Relaxed structures from a DFT study of an O vacancy near the interface of nitrided SiO2 on Si(001)

They can include metastable forms and reference structures, such as a clean host or a free molecule. Learned potentials proposed many of the starting structures, and made any amorphous part.

A periodic cell (H10N18O157Si338), relaxed in HSE06:
523
Lattice="12.1738 12.1738 0 -12.1738 12.1738 0 0.1774 0.0424 29.7856" pbc="T T T"
O 0.739 5.748 0.155
O -7.293 9.833 0.185
O 4.881 9.832 0.191
O 0.737 17.921 0.162
Si -1.463 11.725 0.34
Si 10.704 11.732 0.345
O -4.955 14.767 0.332
O 7.218 14.763 0.34
Si -10.557 12.47 0.378
Si 1.617 12.468 0.377
Si 4.023 5.373 0.578
Si -1.399 7.888 0.609
Si -5.797 10.358 0.615
Si 6.372 10.363 0.63
Si -3.405 15.215 0.575
Si 8.765 15.221 0.577
Si 4.021 17.548 0.577
Si -1.404 20.053 0.622
O 1.285 3.397 0.666
Si -3.67 6.994 0.743
Si -8.744 9.272 0.727
Si 3.429 9.272 0.731
Si -6.388 14.087 0.679
Si 5.782 14.089 0.684
O 1.286 15.567 0.662
Si -3.675 19.159 0.754
Si 0.072 6.337 1.571
Si 0.072 18.507 1.581
Si -2.378 13.427 1.748
Si 1.41 2.201 1.773
Si -1.227 9.881 1.825
Si 9.794 13.433 1.753
Si 1.409 14.374 1.771
Si -1.231 22.055 1.823
Si -3.561 4.963 1.904
Si 3.754 7.286 1.893
Si -4.82 8.639 1.915
Si 7.352 8.638 1.919
Si -7.318 15.832 1.921
Si 4.855 15.835 1.924
Si -3.558 17.128 1.909
Si 3.755 19.461 1.892
Si -9.751 10.93 1.966
Si 2.423 10.931 1.968
Si -6.066 12.204 2.008
Si 6.102 12.208 2.018
Si -0.533 1.839 3.121
Si -1.614 5.444 3.104
Si 1.835 6.754 3.137
Si -0.533 14.011 3.12
Si -1.614 17.613 3.11
Si 1.838 18.929 3.14
Si -4.146 12.785 3.228
Si 8.026 12.789 3.232
Si -5.435 16.493 3.214
Si 6.738 16.498 3.214
Si -6.614 7.915 3.254
Si 5.557 7.914 3.255
Si -3.007 9.286 3.256
Si 9.167 9.285 3.257
Si 0.601 10.302 3.257
Si -7.933 11.637 3.304
Si 4.237 11.639 3.31
Si -9.093 15.139 3.268
Si 3.079 15.14 3.268
Si 0.6 22.476 3.253
Si 0.036 0.021 4.541
Si -1.119 3.651 4.535
Si 2.429 4.881 4.496
Si -2.32 7.328 4.456
Si 0.035 12.195 4.543
Si -4.796 14.643 4.544
Si 7.376 14.648 4.546
Si -1.119 15.82 4.538
Si 2.429 17.056 4.498
Si -2.319 19.501 4.456
Si -6.027 6.105 4.615
Si 1.248 8.504 4.598
Si -7.278 9.757 4.577
Si 4.895 9.756 4.578
Si -6.027 18.276 4.613
Si 1.249 20.68 4.598
Si -3.598 11.025 4.672
Si 8.575 11.026 4.672
Si -8.473 13.411 4.699
Si 3.698 13.415 4.702
Si -2.969 3.081 5.9
Si 0.661 4.276 5.923
Si 4.267 5.485 5.89
Si -4.148 6.723 5.88
Si -0.577 7.916 5.93
Si -9.089 9.132 5.937
Si 3.084 9.13 5.936
Si -5.455 10.377 5.949
Si 6.718 10.378 5.948
Si -2.969 15.251 5.9
Si 0.662 16.45 5.924
Si 4.267 17.662 5.893
Si -4.149 18.895 5.878
Si -0.576 20.092 5.929
Si -1.747 11.61 5.971
Si 10.428 11.61 5.969
Si -10.339 12.79 5.964
Si 1.834 12.793 5.965
Si -6.601 14.029 5.959
Si 5.569 14.035 5.961
Si 1.258 2.465 7.3
Si -3.577 4.908 7.271
Si 0.041 6.098 7.286
Si 3.687 7.297 7.283
Si -4.805 8.533 7.264
Si 7.37 8.532 7.261
Si -1.16 9.749 7.295
Si -9.706 10.953 7.296
Si 2.467 10.953 7.292
Si -6.037 12.194 7.317
Si 6.136 12.196 7.314
Si -2.373 13.44 7.294
Si 9.803 13.442 7.291
Si 1.258 14.642 7.302
Si -7.262 15.86 7.282
Si 4.908 15.865 7.288
Si -3.576 17.08 7.269
Si 0.044 18.274 7.284
Si 3.687 19.474 7.287
Si -1.159 21.925 7.294
Si -6.642 7.913 8.625
Si 5.532 7.911 8.62
Si -2.997 9.147 8.644
Si 9.177 9.149 8.64
Si -7.879 11.577 8.648
Si 4.293 11.581 8.643
Si -4.193 12.8 8.645
Si 7.981 12.803 8.639
Si -5.426 16.484 8.625
Si 6.746 16.488 8.627
Si -0.559 1.868 8.663
Si 3.09 3.065 8.651
Si -1.771 5.511 8.658
Si 1.865 6.702 8.654
Si 0.665 10.334 8.662
Si -0.56 14.043 8.662
Si 3.083 15.249 8.659
Si -1.768 17.687 8.651
Si 1.863 18.882 8.658
Si 0.663 22.508 8.666
Si -1.151 3.699 10.014
Si 2.499 4.894 10.027
Si -6.032 6.121 10.027
Si 6.144 6.118 10.02
Si -2.394 7.331 10.025
Si 1.254 8.509 10.036
Si -7.281 9.733 9.991
Si 4.893 9.734 9.981
Si -3.601 10.967 10.003
Si 8.573 10.971 9.996
Si 0.056 12.185 9.978
Si 12.229 12.185 9.983
Si -8.496 13.402 9.994
Si 3.676 13.407 9.99
Si -4.81 14.641 9.966
Si 7.363 14.642 9.962
Si -1.148 15.878 10.009
Si 2.49 17.08 10.04
Si -2.39 19.506 10.018
Si 1.251 20.686 10.044
Si -2.991 3.089 11.329
Si -5.451 10.343 11.331
Si 6.721 10.348 11.319
Si -1.753 11.567 11.334
Si 10.415 11.571 11.336
Si -6.649 14.023 11.298
Si 5.522 14.031 11.292
Si -2.984 15.269 11.323
Si 0.676 4.282 11.387
Si 4.32 5.534 11.401
Si -4.21 6.717 11.403
Si -0.58 7.928 11.405
Si 3.079 9.125 11.385
Si -10.31 12.774 11.367
Si 1.861 12.782 11.362
Si 0.66 16.472 11.399
Si 4.316 17.717 11.409
Si -4.205 18.89 11.39
Si -0.587 20.106 11.411
Si 3.078 21.3 11.396
Si -6.098 12.179 12.633
Si 6.07 12.185 12.62
Si -2.338 13.433 12.615
Si 9.825 13.428 12.629
Si 1.3 2.435 12.717
Si -3.595 4.868 12.75
Si -4.845 8.552 12.743
Si 7.335 8.555 12.72
Si 2.414 10.939 12.736
Si 1.301 14.621 12.712
Si -7.196 15.843 12.677
Si 4.978 15.849 12.675
Si -3.591 17.046 12.743
Si 0.037 6.091 12.756
Si 3.703 7.353 12.814
Si -1.178 9.774 12.758
Si -9.758 10.938 12.752
Si 0.006 18.278 12.782
Si 3.698 19.532 12.83
Si -1.186 21.956 12.76
Si -4.215 12.828 13.843
Si 7.938 12.827 13.852
Si -0.539 1.812 14.046
Si -7.908 11.552 14.039
Si 4.261 11.558 14.018
Si -0.536 14 14.037
Si -8.992 15.216 14.014
Si 3.183 15.226 14.012
Si -1.764 5.413 14.128
Si 1.823 6.735 14.14
Si -3.021 9.181 14.087
Si 9.137 9.198 14.084
Si -5.402 16.411 14.101
Si 6.759 16.42 14.113
Si 1.81 18.91 14.145
Si -6.617 7.978 14.198
Si 5.572 7.966 14.164
Si 0.613 10.353 14.188
Si -1.809 17.625 14.169
Si 0.6 22.529 14.195
Si 2.511 4.833 15.348
Si -3.639 11.13 15.294
Si 8.498 11.126 15.31
Si -4.767 14.52 15.349
Si -2.394 7.294 15.365
Si -8.426 13.39 15.384
Si 3.751 13.394 15.371
Si 7.394 14.524 15.354
Si 2.512 17.014 15.355
Si -2.482 19.515 15.421
Si -1.14 3.563 15.497
Si 4.966 9.869 15.5
Si 0.019 12.231 15.513
Si 12.164 12.22 15.535
Si -1.149 15.748 15.491
Si -6.009 18.213 15.469
Si 6.154 18.221 15.493
Si 1.187 8.526 15.599
Si -7.22 9.879 15.555
Si 1.158 20.695 15.597
Si -6.418 13.44 16.612
Si 5.749 13.426 16.611
Si 0.881 3.865 16.707
Si 4.174 5.807 16.683
Si -4.249 6.97 16.718
Si -5.541 11.213 16.684
Si 6.591 11.182 16.706
Si -2.046 12.175 16.675
Si 10.079 12.169 16.69
Si -10.326 13.084 16.739
Si 1.865 13.088 16.738
Si -2.818 14.575 16.668
Si 9.349 14.57 16.664
Si 0.872 16.037 16.698
Si 4.153 18 16.715
Si 3.222 8.885 16.773
Si -4.365 19.223 16.794
Si 3.167 21.069 16.806
Si -0.805 8.092 16.864
H -1.368 9.471 16.905
Si -0.836 20.272 16.874
H -1.386 21.656 16.927
O 3.731 7.349 16.988
O -4.936 8.477 17.014
O 3.692 19.537 17.012
O 6.879 8.407 17.18
O 1.384 2.4 17.27
O 1.384 14.575 17.266
O 0.767 4.889 17.966
O -9.875 12.144 18.007
O 2.335 12.153 18.004
H -6.584 14.003 17.977
H 5.567 13.991 17.975
O 0.724 17.064 17.951
O -3.178 15.377 18.097
O 9.006 15.361 18.101
O 4.26 5.152 18.178
N -2.162 11.336 18.222
N 9.893 11.315 18.227
O 4.203 17.345 18.211
N -4.95 10.793 18.337
N -9.19 9.488 18.449
N 3.161 9.521 18.407
O 0.49 10.417 18.399
N 7.077 10.766 18.396
O 0.383 22.648 18.396
Si -5.133 9.095 18.515
Si 6.686 9.086 18.68
Si -10.249 10.794 18.827
Si 2.036 10.772 18.808
Si -3.765 6.669 19.011
O -6.618 8.771 19.021
Si -3.654 11.647 19.073
Si 8.405 11.627 19.096
Si -3.862 18.896 19.07
Si -1 7.484 19.215
Si -0.922 10.571 19.188
Si -1.04 19.653 19.221
Si -1.028 22.749 19.189
O -3.932 13.245 19.267
O 8.174 13.243 19.284
O -4.06 8.255 19.412
Si 0.877 5.287 19.525
O -5.016 5.803 19.531
Si 4.376 8.841 19.511
Si -3.791 14.846 19.503
Si 8.377 14.846 19.505
Si 0.815 17.424 19.52
O -5.021 17.869 19.494
O 7.795 8.231 19.56
Si -8.111 8.751 19.607
Si 3.908 5.651 19.685
N -2.217 6.203 19.656
O 0.425 6.84 19.677
Si 3.797 17.773 19.726
N -2.291 18.426 19.685
O 0.38 18.986 19.686
O 4.078 7.26 19.829
O -5.279 15.365 19.934
O 6.907 15.436 19.9
O 3.727 19.375 19.94
N -1.208 9.027 20.033
N -1.277 21.197 20.034
O 2.396 5.176 20.058
O 2.314 17.196 20.075
O -0.242 4.394 20.29
O -0.332 16.556 20.259
O -10.22 11.038 20.423
O 2.063 10.985 20.405
O -0.782 11.698 20.365
O 11.288 11.707 20.361
Si 6.54 16.887 20.539
O -3.364 11.14 20.587
O 8.716 11.131 20.612
Si -5.628 16.828 20.553
Si -1.782 4.798 20.684
O 4.952 4.879 20.657
Si -1.844 16.999 20.694
O 4.94 17.09 20.655
N -2.763 3.297 20.776
N -2.789 15.485 20.784
O 4.221 9.668 20.923
O -8.142 9.625 20.974
Si -2.042 11.68 21.389
Si 10.046 11.671 21.401
Si 3.03 10.536 21.618
Si -9.264 10.584 21.645
Si -1.398 9.035 21.774
Si -1.46 21.202 21.779
O -4.842 17.154 21.935
O 7.319 17.154 21.935
O -2.314 13.085 22.035
O 9.792 13.068 22.066
O -1.675 5.322 22.235
O -1.695 17.514 22.244
O -2.683 8.192 22.261
O -8.691 11.941 22.303
O 3.521 11.912 22.306
Si -2.852 14.572 22.29
Si 9.318 14.579 22.298
O -2.748 20.366 22.265
O -1.657 10.514 22.407
O 10.458 10.508 22.412
O -0.068 8.522 22.541
O -0.134 20.682 22.55
O 2.282 9.639 22.732
O 2.163 21.896 22.776
O -4.307 14.385 23.021
O 7.867 14.428 23.047
O -6.319 12.667 23.086
O 5.863 12.704 23.076
O -1.759 2.989 23.314
O -1.781 15.177 23.32
Si -5.124 5.654 23.378
Si -5.122 17.809 23.385
Si -1.174 4.474 23.526
O 5.456 5.533 23.465
O -4.706 7.212 23.508
Si -1.186 16.658 23.527
O 5.453 17.74 23.47
O -4.727 19.37 23.548
O 0.432 4.446 23.623
Si 1.012 9.131 23.583
Si -7.856 12.484 23.562
Si 4.335 12.484 23.563
O 0.422 16.622 23.616
Si 0.928 21.298 23.606
Si -3.402 8.163 23.719
Si -3.436 20.342 23.739
O 2.912 5.242 24
Si -5.173 13.389 23.98
Si 6.999 13.417 23.988
O 2.9 17.433 24.005
O -8.31 13.935 24.157
O 3.855 13.925 24.161
O -3.765 9.643 24.302
O 8.369 9.647 24.32
O -4.389 4.789 24.535
O 0.445 10.332 24.502
O -4.384 16.936 24.534
Si 4.384 5.429 24.636
O 1.402 7.936 24.596
O -4.234 12.241 24.57
O 7.915 12.251 24.579
Si 4.377 17.615 24.635
O 1.375 20.094 24.584
O 0.35 22.463 24.553
Si 1.59 4.648 24.718
H -2.503 7.524 24.673
O -8.007 11.392 24.747
O 4.209 11.389 24.749
Si 1.578 16.828 24.715
H -2.512 19.719 24.68
O -1.811 5.014 24.902
O -1.812 17.194 24.911
Si -3.415 10.989 25.148
O -1.857 11.424 25.057
O 10.271 11.436 25.094
Si 8.717 10.994 25.167
O -5.979 14.124 25.221
O 6.186 14.138 25.23
Si -7.534 14.628 25.432
Si 4.628 14.633 25.43
O 4.538 6.782 25.506
O -7.498 16.248 25.475
O 4.665 16.253 25.462
O 4.53 18.958 25.519
O 1.897 3.306 25.554
Si -3.208 4.64 25.639
O 1.894 15.487 25.55
Si -3.206 16.801 25.644
Si -0.472 10.909 25.695
Si -0.528 23.083 25.742
O 1.143 5.669 25.861
O -6.816 9.39 25.909
O 5.37 9.385 25.925
O 1.109 17.839 25.86
Si 0.893 7.233 25.961
Si 0.88 19.406 25.961
Si -7.815 10.656 26.154
Si 4.377 10.656 26.161
O -0.679 7.378 26.261
O -3.122 15.312 26.272
O 9.041 15.326 26.271
O -0.688 19.583 26.26
Si -6.911 7.864 26.478
Si 5.261 7.855 26.482
O 0.352 12.043 26.49
O 0.325 24.215 26.504
O -9.193 10.01 26.723
O 2.993 10.012 26.721
O -3.774 10.775 26.708
O 8.354 10.775 26.725
O -3.465 5.662 26.84
O -5.435 7.373 26.831
O 6.729 7.35 26.847
O -0.866 9.834 26.827
O -3.476 17.818 26.846
N -8.386 14.228 26.9
N 3.781 14.234 26.901
O -0.923 22.029 26.893
Si 2.298 2.932 27.078
Si 2.291 15.112 27.077
O 1.678 7.815 27.231
O 1.685 19.977 27.223
O -2.951 8.198 27.252
Si -1.352 8.391 27.317
O -7.331 11.753 27.259
O 4.848 11.76 27.265
O -2.968 20.355 27.272
Si -1.371 20.562 27.339
Si -4.019 7.015 27.494
O -1.371 13.665 27.479
O 10.803 13.691 27.489
Si -4.03 19.166 27.508
Si -2.773 14.438 27.6
Si 9.394 14.453 27.599
O 1.165 2.005 27.713
Si 2.864 8.749 27.736
O 1.156 14.185 27.712
Si 2.863 20.918 27.735
Si 0.064 0.848 27.767
O 4.274 7.94 27.764
Si 0.072 13.012 27.758
H -4.895 13.513 27.835
H 7.273 13.526 27.8
O 4.283 20.126 27.766
N -3.929 13.218 27.877
N 8.238 13.231 27.868
O 2.335 4.226 28.076
Si -3.71 11.544 28.13
Si 8.448 11.559 28.139
Si -7.961 13.032 28.056
Si 4.211 13.038 28.057
O 2.328 16.407 28.073
O -0.841 8.134 28.813
O -0.845 20.274 28.823
O -2.644 3.316 28.854
O -2.288 11.322 28.901
O 9.873 11.345 28.905
O -2.631 15.476 28.853
O -4.851 10.84 29.038
O -9.22 12.615 28.989
O 2.952 12.617 28.987
O -6.821 13.659 29.018
O 5.345 13.67 29.023
O -4.207 6.79 29.068
O 7.314 10.864 29.059
O -4.213 18.937 29.082
H 5.104 5.619 29.202
O 2.575 9.194 29.247
H 5.102 17.793 29.201
O 2.571 21.359 29.247
N 0.219 12.289 29.348
N 0.213 0.123 29.355
Si 2.084 4.683 29.628
Si 2.081 16.858 29.628
